{"compound": "gaseous WCl5(OSiMe3)⁺", "system": "doublet, cation of: pentachloro(trimethylsiloxo)tungsten", "method": "ωB97X-D3(BJ)", "remark": "the ion is at best metastable", "zero-point vibrational energy (ZPVE) [eV]": 3.356}
{"compound": "Al(CH3)2 on the Al-terminated (100) surface of RuAl precovered with 5.6 Cl/nm²", "system": "surface cell area 1.07 nm²", "method": "r2SCAN+rVV10//rev-vdW-DF2", "remark": "the same calculation in rev-vdW-DF2 missed its lab check on clean surfaces; the search may have missed a lower arrangement of the layer", "energy of formation from Al(s), CH4(g) and H2(g) [eV]": -0.47, "ΔΔE_ads vs. clean surface (positive = weaker binding) [eV]": -1.35}
{"compound": "Ta/Os(0001) (single adatom, B step, triangular microfacet)", "method": "transition-state theory on RPBE with r2SCAN+rVV10's prefactor", "remark": "the same calculation in r2SCAN+rVV10 missed its lab check on barriers", "hop frequency per pathway along the bottom of the step at 25 °C [s⁻¹]": 0.0064, "hop frequency per pathway along the bottom of the step at 100 °C [s⁻¹]": 5.2, "hop frequency per pathway along the bottom of the step at 250 °C [s⁻¹]": 11000, "hop frequency per pathway along the bottom of the step at 400 °C [s⁻¹]": 740000}
{"compound": "clean Ir(111)", "system": "band of the bend of IrH bonded to 9 Ir (the lower in wavenumber of 2 such; one mode per cell) at the reacting site after the step Pt(MeCp)Me3 → C9H15Pt* + H* (Pt(MeCp)Me3 dissociates at a C-H bond of the ring's methyl), cell area 1.0 nm²", "method": "rev-vdW-DF2", "remark": "such values missed their lab check in r2SCAN+rVV10; the product may have lower forms", "ν̃_harm [cm⁻¹]": 391}
{"compound": "P at the Ru(0001)/bilayer graphene coincidence interface", "system": "area per solute 0.82 nm², commensurate at 13:16 surface cells, twist angle of 13.9°, in-plane strains of -1% and -1% in the graphene", "method": "r2SCAN+rVV10", "remark": "not checked against measurements; an idealized interface, with no sites tried inside the graphene", "ΔE_seg for the most stable segregation site, bulk Ru substitutional reference (negative = attractive) [eV]": -1.89}
{"compound": "aluminum oxide", "space_group": "#167", "system": "brittle cleavage along a (01-12) sheet of Sc solutes occupying Al lattice sites, corundum-type structure, 2.05 Sc per nm² or 1 per 2 primitive cells of the plane, neutral cell, cut between atomic planes 1.35 Å apart, with O outermost on both sides", "method": "HSE06 on r2SCAN geometries", "remark": "not checked against measurements; may depend on the slab's thickness", "E_seg per Sc atom (bulk → relaxed cleavage surface, negative values weaken cohesion) [eV]": -0.93, "relative change in relaxed cleavage energy compared with the pristine crystal [%]": -8.4, "Griffith work of fracture after relaxation (both fracture surfaces together) [J m⁻²]": 3.33}
{"compound": "aluminum nitride", "system": "Y-for-Al substitution neighboring a Zr-for-Al substitution, charge 0, spin 1/2, about Cs symmetry, nucleus: N with 3 Al at 1.88 to 1.90 Å, 1 Zr at 2.15 Å and 1 Y at 2.93 Å, 2.15 Å from the atom with the most spin", "method": "HSE06 hybrid DFT", "isotropic part of the nitrogen-14 hyperfine tensor [MHz]": -1.42, "¹⁴N dipolar HFCC A_dip (A∥ = A_iso + 2A_dip) [MHz]": 2.28, "¹⁴N quadrupole coupling constant e²qQ/h [MHz]": -0.85, "EFG asymmetry (V_xx − V_yy)/V_zz": 0.25, "N↑ − N↓ in the atom's Voronoi cell [electrons]": 0.065, "p-orbital spin population in the atom's PAW sphere [electrons]": 0.012}
{"compound": "gallium nitride", "system": "B-for-Ga substitution neighboring a Fe-for-Ga substitution, charge +1, spin 3, about C1 symmetry, nucleus: B with 3 N at 1.52 to 1.53 Å, part of the defect, 3.16 Å from the atom with the most spin", "method": "DD-PBE0 on HSE06 geometries", "remark": "a state with opposed spins is lower; not HSE06's ground state", "¹¹B Fermi contact term A_iso [MHz]": 1.28, "b(¹¹B) (A∥ = a + 2b) [MHz]": 0.61, "nuclear quadrupole coupling constant of ¹¹B [MHz]": 3.65, "N↑ − N↓ in the atom's Voronoi cell [electrons]": 0.013}
{"compound": "amorphous indium gallium zinc oxide with an atomic ratio of In:Ga:Zn = 1:4:1", "system": "In atom (bonded to 5 O; 3.81 Å from the defect) at interstitial H (charge -1; as a hydroxyl; nearest metals Ga at 2.4 Å, Ga at 2.5 Å, In at 2.5 Å, Ga at 3.3 Å and Ga at 3.5 Å)", "method": "r2SCAN meta-GGA", "remark": "such values missed their lab check, which had only other elements; a learned potential made the glass; the structure isn't a minimum in HSE06; metals trap two of the electrons, and in HSE06 such forms are almost never as stable as charge +1; includes a lasting rearrangement of the glass; the sign means little, as η is near 1", "nuclear quadrupole interaction constant C_Q(¹¹⁵In) [MHz]": 169, "electric-field-gradient (EFG) asymmetry η": 0.97}
{"compound": "the reaction cyclo[C(CC)CHCHCHCH]* → CHCHCHCHCCC* on Mo(110) precovered with 10.7 O per nm²", "system": "1.12 nm² cell", "method": "harmonic transition-state theory on r2SCAN+rVV10//rev-vdW-DF2", "remark": "the same calculation in rev-vdW-DF2 missed its lab check on clean surfaces' barriers; the layer rearranges into a higher form than its reference, and a lower one may exist; the layer has a lower arrangement that the search missed; the barrier may be far too high, as the path may not begin at the reactant's lowest pose", "base-10 logarithm of the forward reaction rate constant in s⁻¹ at 200 °C": -1.9, "base-10 logarithm of the forward reaction rate constant in s⁻¹ at 300 °C": 0.7, "base-10 logarithm of the forward reaction rate constant in s⁻¹ at 400 °C": 2.6, "common logarithm of the rate constant of the back reaction in s⁻¹ at 300 °C": 4.4}
{"compound": "fluorinated (110) surface of rutile GeO2, with terminal and bridging F at 5.6 and 5.6 nm⁻² respectively", "system": "etch step *GeF2 + *O + HF(g) + HF(g) → *GeF2-F + *O-H + HF(g) (HF splitting its H-F bond over GeF2 and O, with a second HF as the proton's relay), one Ge whose initial neighbour distances are O 1.84, O 1.84, O 1.86, O 1.86, F 1.92, F 1.92 Å, in a 1.07 nm² cell", "method": "HSE06-D3(BJ)//r2SCAN+rVV10", "remark": "not checked against measurements; other bonds change too; sensitive to the slab's thickness", "overall energy barrier (largest increase from any state to a subsequent one, including desorption) [eV]": 1.96}
{"compound": "amorphous In-Ga-O with In:Ga = 3:1", "system": "In atom (bonded to 6 O at 2.10 to 2.27 Å), sample 5, generated by quenching, no defect introduced", "method": "r2SCAN meta-GGA", "remark": "such values missed their lab check, which had only other elements; a learned potential made the glass", "nuclear quadrupole interaction constant C_Q(¹¹⁵In) [MHz]": 201, "electric-field-gradient (EFG) asymmetry η": 0.78}
{"compound": "Si0.5Ge0.5(100) with every Si–Ge dimer saturated by OH (on Si) and H (on Ge), adjacent dimers in a row oppositely oriented", "system": "surface O atom (bonded to Si, and to In of the adsorbate; level with the adsorbate-free surface's top heavy atom) beside the adsorbed product of the step O-H* + InMe3 → O-InMe2* + CH4, areal coverage of 0.82 per square nanometer", "method": "HSE06 ΔSCF on r2SCAN+rVV10 geometries", "remark": "its lab check passed, but had no case like this; one random arrangement of the alloy; the product may have lower forms", "O 1s BE (vs. E_vac of the adsorbate-free surface, one-point calibration to experiment) [eV]": 534.22}
{"compound": "clean monoclinic HfO2(001)", "system": "ordered monolayer of the carboxylic acid C7H5F9O2 (R-COOH → RCOO* + H*, R = 1H,1H,2H,2H-perfluorohexyl, H* on a surface anion), surface density 3.79 molecules per nm², 1 in each cell", "method": "rev-vdW-DF2", "remark": "includes a rearrangement of the surface", "n(gauche) for the tail bonds [per cell]": 0, "average number of bonds formed with the substrate [per molecule]": 3, "average length of the bonds between the molecule's oxygen and surface hafnium [Å]": 2.34}
{"compound": "layered hexagonal AlN alloyed with In and Y (8.33% and 8.33% of the cation sublattice, respectively), flat layers imposed", "system": "fully relaxed Al40In4Y4N48 supercell, one special quasi-random structure", "method": "r2SCAN+rVV10", "remark": "not checked against measurements", "E − E_wz [meV per formula unit]": 263.4}
{"compound": "the reaction Si3H8* → SiH3SiH2SiH2* + H* on Si-terminated NbSi2(10-12) precovered with 7.8 CH3 per nm²", "system": "1.53 nm² cell", "method": "RPBE//rev-vdW-DF2", "remark": "the surface itself rearranges; an adsorbed state may be short-lived; may include a further rebuilding of the surface; getting through the layer probably has a higher barrier", "reverse activation energy relative to the separately adsorbed products [eV]": 0.38}
{"compound": "AuAl2", "space_group": "Fm-3m", "system": "interstitial Ar, under 1 bar of Ar, if no compound forms", "method": "r2SCAN+rVV10 on rescaled r2SCAN geometries", "remark": "not checked against measurements", "base-10 logarithm of the solid solubility of argon at 100 °C in atoms per matrix atom": -92.2, "base-10 logarithm of the solid solubility of argon at 400 °C in atoms per matrix atom": -54.0, "base-10 logarithm of the solid solubility of argon at 800 °C in atoms per matrix atom": -36.1}
{"compound": "arsenic substituting for a threefold-coordinated silicon atom bonded to three nitrogen atoms close to the interface of SiO2 on Si3N4", "system": "depth in a-Si3N4 = 6.8 Å, relative to interface 1", "method": "HSE06 hybrid DFT", "remark": "one site in one model", "integrated spin density in charge state -2 [μB]": 0.00, "shortest interatomic distance from the As atom to a bonded neighbour, N, charge state -2 [Å]": 1.905, "IAO partial charge on As (charge state -2) [e]": 0.34}
{"compound": "reaction chd* → cyclo[CH2CHCHCHCHCH]* + H* on Ru(0001) precovered with 2.5 acac per nm²", "system": "1.59 nm² cell, acac: acetylacetonate, chd: 1,3-cyclohexadiene", "method": "r2SCAN+rVV10//rev-vdW-DF2", "remark": "the same calculation in rev-vdW-DF2 missed its lab check on clean surfaces' barriers", "activation energy from the adsorbed reactant [eV]": 0.01}
{"compound": "A-type lanthana", "system": "N-for-O substitution neighboring a Si-for-La substitution, charge +3, spin 1/2, on the O site with 4 La at a mean 2.39 Å, about C1 symmetry, nucleus: Si with 3 O at 1.63 to 1.64 Å and 1 N at 1.82 Å, part of the defect, 1.82 Å from the atom with the most spin", "method": "DD-PBE0 on HSE06 geometries", "remark": "the isotropic part lacks core polarization", "²⁹Si isotropic hyperfine coupling constant [MHz]": 24.7, "anisotropic ²⁹Si hyperfine constant b (A∥ = a + 2b) [MHz]": -1.04}
{"compound": "interstitial H at the (11-21) twin boundary in WC-type TaN", "system": "one solute atom per 0.66 nm²", "method": "GGA-PBEsol", "remark": "not checked against measurements", "effect of solute on work of separation, per solute atom, Rice-Wang (positive = cohesion-enhancing, negative = embrittling), ground-state solute site on either fracture surface [eV]": -1.75}
{"compound": "clean Ti(0001)", "system": "ordered monolayer of the phosphonic acid C4H11O3P (R-PO(OH)2 → RPO3H* + ½ H2, R = butyl), surface density 3.37 molecules per nm², 1 in each cell", "method": "r2SCAN+rVV10 on rev-vdW-DF2 geometries", "remark": "not checked against measurements; r2SCAN+rVV10's magnetism here may be an artefact", "WF of the uncoated surface [eV]": 4.63}
{"compound": "amorphous In-Ga-O with In:Ga = 1:2", "system": "mean spectrum of 8 random O atoms, melt-quench model no. 2, without defects, 1 eV smearing, energy calibration from the experimental ZnO peak position", "method": "r2SCAN with half a core hole", "remark": "such values missed their lab check; a learned potential made the glass", "O K-edge onset energy (σ = 0.25 Mb) [eV]": 531.89, "O K-edge XAS intensity-weighted average energy (IWAE, 528–548 eV) [eV]": 539.12, "location of the 1st of 2 maxima in the O K-edge absorption cross-section [eV]": 535.2, "energy position of oxygen K-edge XANES peak 2 of 2 [eV]": 539.8}
{"compound": "Ge(111) surface with each topmost Ge atom bonded to one H atom", "system": "etch step (*Ge)3GeH + F2(g) → (*Ge)2GeHF + *GeF (F2 breaking the Ge-Ge back bond), 1.25 nm² surface cell", "method": "HSE06-D3(BJ)//r2SCAN+rVV10", "remark": "not checked against measurements", "relative energy of the product (separated reactants = 0) [eV]": -5.04}
{"compound": "OH-terminated α-cristobalite SiO2(101) bearing 4.9 single Si–OH groups per square nanometer", "system": "O atom (bonded to C and Al; accepting an H bond from O; one of 2 alike) of intact adsorbed Al(OEt)3, areal coverage of 0.61 per square nanometer", "method": "PBEsol ΔSCF on r2SCAN+rVV10 geometries", "remark": "its lab check passed, but had no case like this", "O 1s BE (vs. E_vac of the adsorbate-free surface, one-point calibration to experiment) [eV]": 536.89, "O 1s core-level shift with respect to the substrate line [eV]": -1.05}
{"compound": "clean Ta(110)", "system": "W atom (in Cl4W; bonded to 4 Cl, and to 4 Ta of the surface) of the adsorbed product of the step WCl5 → WCl4* + Cl*, areal coverage of 0.81 per square nanometer", "method": "r2SCAN on r2SCAN+rVV10 geometries", "remark": "the product may have lower forms", "Bader charge on W in the ground state [e]": 0.40, "W Bader charge (core-hole state, incl. hole charge) [e]": 0.11, "change in adsorbate Bader electron population from the ground state to the core-hole state (overestimates electron transfer)": 1.15}
{"compound": "2H-MoSe2 (P63/mmc) substitutionally doped with tin to 6.7×10²⁰ cm⁻³ (4.17% of the molybdenum sites)", "system": "layered bulk, periodic dopants (q = 0), undoped r2SCAN+rVV10 cell, w/o SOC", "method": "r2SCAN on r2SCAN+rVV10 geometries", "remark": "not checked against measurements", "total magnetization per dopant atom [μB]": 2, "Sn magnetic moment [μB]": 0.01, "mag. moment on the atoms bonded to Sn [μB]": 0.04}
{"compound": "4H-silicon carbide", "space_group": "#186", "system": "Ti-for-Si substitution neighboring O at an interstitial site, 4H polytype, charge +1, spin 1/2, on the quasi-cubic site of Si, about Cs symmetry, nucleus: O with 1 C at 1.37 Å, 1 Si at 1.69 Å and 1 Ti at 1.93 Å, part of the defect, 1.37 Å from the atom with the most spin", "method": "HSE06 hybrid DFT", "p-orbital spin population in the atom's PAW sphere [electrons]": 0.039}
{"compound": "near-interfacial oxygen vacancy in the SiO2/Ge(001) system", "system": "0.5 Å into the amorphous SiO2 from interface 1, total charge 0, reaction: Si-Ge + H2 → Si-H + H-Ge", "method": "HISS", "remark": "one path at one site in one model; an end point may not be fully relaxed; may include a change elsewhere in the stack; more than one step, with one saddle converged; the path dips below its start; the reactants have a lower arrangement; not checked against measurements", "activation energy of the forward reaction [eV]": 0.96}
{"compound": "W at the Σ9 (114)[1-10] symmetric tilt grain boundary in fcc Rh", "system": "dopant on Rh site, 0.82 dopant atoms/nm²", "method": "r2SCAN + Landauer transport", "remark": "this method missed its lab check on pure metals' clean boundaries; may not be converged", "RA_doped − RA_clean [fΩ m²]": 0.022, "specific resistance [fΩ m²]": 0.432, "mean electron reflectivity [%]": 50.6, "Landauer G/A [×10¹⁵ S/m²]": 1.172}
{"compound": "NiSi2", "space_group": "Fm-3m", "system": "dissolved Mn, rich limits set by the pure elements or spontaneous vacancies, ignoring other compounds", "method": "PBEsol on r2SCAN geometries", "remark": "not checked against measurements", "equilibrium interstitial diffusion activation energy Q in the Ni-rich limit, measured from its lowest-energy site [eV]": 4.35, "equilibrium interstitial diffusion activation energy Q in the Si-rich limit, measured from its lowest-energy site [eV]": 5.67}
{"compound": "amorphous Ga-Zn-O with Ga:Zn = 1:5", "system": "O atom (bonded to 2 Ga and 1 Zn; to 2 Ga and 2 Zn without the defect; 2.58 Å from the defect) at an O vacancy (charge +2; the missing O was bonded to 1 Ga and 2 Zn; nearest metals Zn at 1.8 Å, Zn at 1.8 Å, Ga at 2.9 Å, Zn at 3.1 Å and Zn at 3.5 Å)", "method": "r2SCAN meta-GGA", "remark": "not checked against measurements; a learned potential made the glass; without the cell's charged background, about 0.2 eV higher per unit of positive charge; with the core hole its sign may differ", "initial-state O 1s core-level binding energy shift relative to the O average in the defect-free film [eV]": 0.35, "O 1s binding energy shift in the initial-state approximation, relative to the same atom without the defect [eV]": 0.31}